Computed values

PBEsol run on SnZnO2 in R3m finished: density = 6.225 g/cm^3, mean NN distance = 2.081 Å, unit-cell parameter a = 3.265 Å, unit-cell edge length c = 37.47 Å, avg. NN distance at the Sn site (4 neighbors) = 2.300 Å
HSE06@PBE run on ZrSiN2O in Cc finished: theoretical energy gap = 4.90 eV